DFT-HSE06 gives tetragonal Cu1 Ga5 Te8 (P-42m) an energy of formation of -0.4 eV/atom.
DFT-r2SCAN predicts that the He interstitial (He_i) in η-carbide Ti3NiAl2C has a change of the cell's net moment with one He atom added of 0.00 μB.
r2SCAN+rVV10 predicts that tetragonal Sb1 Tb1 Te1 (P4/nmm) has a bulk modulus of 69 GPa.
r2SCANh predicts that Mg17CdZn18Se18S18 (P3m1) has a volume of 23 Å³/atom.
DFT-HSE06 predicts that tetragonal Ag1 Te2 Y1 (P-421m) has a computed band gap of 1.4 eV.
DFT-r2SCAN predicts that the orthorhombic Co1 Ge1 U1(101) surface (Pnma) (remark: on (101), next to Co and U) has an energy of H2O's fragments side by side in r2SCAN of -2.56 eV.
DFT-r2SCAN gives the tetragonal Ga6 La1(100) surface (P4/nbm) a surface energy of 0.8 J/m2.
r2SCAN0 predicts that triclinic Ca7 Na1 O16 (P1) has a computed band gap of 2.8 eV.
r2SCAN+rVV10 predicts that the rhombohedral Ba3 Sn2(10-11) surface (R-3) has a surface energy of 0.6 J/m2.
DFT-r2SCAN gives the (11-21) surface of Pd2Si (P-62m) an adsorption energy of H by r2SCAN of -0.49 eV, an adsorption energy of O by r2SCAN of -0.02 eV and an adsorption energy of H less that of O by r2SCAN of -0.47 eV.
DFT (LDA) gives the hexagonal Al1 C1 Hf1 Ta1(10-10) surface (P-6m2) a surface energy of 2.4 J/m2.
r2SCANh gives triclinic Be8 Ir1 S16 Zn7 (P1) a net moment of 0.0 μB/atom.
DFT-r2SCAN gives the (51-1) surface of Ag8Zn2Ga (C2/m) a work function of 4.5 eV.
r2SCAN with the RPA's correction gives a neutral O vacancy (VO) in orthorhombic O3 Pb1 Tc1 (Imma) an energy of a vacancy of O with the RPA's correction of 4.37 eV.
DFT-r2SCAN predicts that orthorhombic Ba1 Cs3 Eu4 Mo8 O32 (F222) (remark: the magnetic order is undecided) has a largest atomic moment of 6.13 μB, a magnetisation of 0.38 T, a size of the spin polarisation at Fermi level of 100 % and a lead of parallel spins over the best other order of 0.0 meV per magnetic atom.
DFT-r2SCAN predicts that Nb3W2Mo4 (I4/mmm) (slab: large) (remark: +3.37 eV on another face) has an adsorption energy of C less that of O by r2SCAN of 2.78 eV.